Calculated properties

## Si4C3Sn (space group R3m), (11-20) surface, 6.6 Å film
r2SCAN meta-GGA results
specific surface energy: 1.4 J/m^2

## ScTaCo2Bi2 (space group Pmn21), (100) facet, 6.4 Å film
r²SCAN+rVV10 results
specific surface energy: 1.8 J/m^2

## NaMgCuF6 (space group P312), (11-20) facet, 5.1 Å film
r²SCAN+rVV10 results
remark: doubtful: the run may have ended in a false, metastable or unconverged electronic or spin state
specific surface energy: 0.9 J/m^2

## HfZr2Rh2NiAl3 (space group Amm2), (010) facet, 6.1 Å film
GGA-PBEsol results
specific surface energy: 2.2 J/m^2

## Zr2FeSi2 (space group P4/mbm), (100) facet, 6.1 Å film
HSE06 hybrid DFT results
remark: doubtful: it includes the strain energy of another functional's geometry
specific surface energy: 2.3 J/m^2

## LaPd7As2 (space group I4/mmm), (100) facet, 8.3 Å film
HISS results
remark: doubtful: it includes the strain energy of another functional's geometry
specific surface energy: 1.0 J/m^2

## CdZnS2 (space group Pna21), (110) facet, 10.3 Å film
PET-OMAD-S+D3(BJ) (machine-learned potential) results
specific surface energy: 1.0 J/m^2

## KHO (space group P21/c), (010) surface, 5.9 Å film
HSE06 hybrid DFT results
specific surface energy: 0.3 J/m^2

## K2AuCoO4 (space group Amm2), (010) facet, 11.1 Å film
SevenNet-0+D3(BJ) (machine-learned potential) results
specific surface energy: 0.4 J/m^2

## Au2Cu (space group Pnma), (010) facet, 8.0 Å film
GGA-PBEsol results
specific surface energy: 1.3 J/m^2

## Y5Ir2 (space group C2/c), (001) facet, 10.6 Å film
CHGNet 0.3.0 (machine-learned potential) results
specific surface energy: 0.8 J/m^2

## Hf2TiNbN4 (space group I-4m2), (100) facet, 6.6 Å film
GGA-PBEsol results
specific surface energy: 1.6 J/m^2

## AgIn4 (space group I4/m), (110) facet, 9.8 Å film
GGA-PBEsol results
remark: doubtful: the cells may differ in a second way, such as a distortion that only some of them made, so their differences needn't come from the stated change
specific surface energy: 0.5 J/m^2

## Ca4AgCuN2 (space group Amm2), (010) facet, 3.5 Å film
GGA-PBEsol results
specific surface energy: 0.9 J/m^2

## L10 AuCu, (101) facet, 19.9 Å film
SevenNet-0 (machine-learned potential) results
specific surface energy: 0.9 J/m^2

## PtAl4Ge (space group P4/mmm), (101) facet, 10.3 Å film
HISS+SOC results
remark: doubtful: it includes the strain energy of another functional's geometry
specific surface energy: 1.0 J/m^2

## PtCu6 (space group I4/mmm), (101) facet, 8.0 Å film
r2SCAN meta-GGA results
specific surface energy: 1.9 J/m^2

## Ti2NbSn (space group Cmcm), (001) surface, 7.1 Å film
r2SCAN meta-GGA results
specific surface energy: 1.9 J/m^2

## YTaN2 (space group R-3m), (10-10) facet, 4.6 Å film
PET-OMat-S (machine-learned potential) results
specific surface energy: 1.9 J/m^2

## InGa4As5 (space group I-4m2), (100) surface, 4.1 Å film
GGA-PBEsol results
specific surface energy: 0.5 J/m^2

## Cd3S2Te (space group Imm2), (010) surface, 6.4 Å film
r2SCAN meta-GGA results
specific surface energy: 0.5 J/m^2

## MnCuGa (space group P-62m), (10-10) facet, 8.1 Å film
r²SCAN+rVV10 results
remark: doubtful: it includes the strain energy of another functional's geometry
specific surface energy: 1.6 J/m^2

## Mg2Zn3Se5 (space group I-4m2), (100) facet, 4.1 Å film
r²SCAN+D3(BJ)-ATM results
remark: doubtful: it includes the strain energy of another functional's geometry
specific surface energy: 0.5 J/m^2

## Hg3S2Se (space group Cmc21), (010) facet, 3.6 Å film
GGA-PBEsol results
specific surface energy: 0.2 J/m^2

## ScRhPtSn (space group I-4m2), (100) facet, 4.2 Å film
HSE06 hybrid DFT results
remark: doubtful: it includes the strain energy of another functional's geometry
specific surface energy: 1.4 J/m^2

## W2GeSi3 (space group P21/m), (100) facet, 9.1 Å film
HSE03+SOC results
remark: doubtful: it includes the strain energy of another functional's geometry
specific surface energy: 2.5 J/m^2

## TiTa8 (space group I4/mmm), (100) facet, 4.9 Å film
GGA-PBEsol results
specific surface energy: 2.7 J/m^2

## HfTi4C2N3 (space group I4mm), (110) facet, 6.5 Å film
SevenNet-l3i5 (machine-learned potential) results
specific surface energy: 1.7 J/m^2

## Fe3Al2Si (space group P63/mmc), (10-10) surface, 4.1 Å film
GGA-PBEsol results
specific surface energy: 2.4 J/m^2

## MgSc4Al5 (space group P4/mmm), (110) facet, 4.5 Å film
GGA-PBEsol results
specific surface energy: 1.2 J/m^2

## V4GaGe (space group P4/mmm), (110) facet, 8.9 Å film
GGA-PBEsol results
specific surface energy: 2.2 J/m^2

## LaAgGa2Al (space group I-4m2), (100) facet, 8.5 Å film
r2SCAN meta-GGA results
specific surface energy: 1.3 J/m^2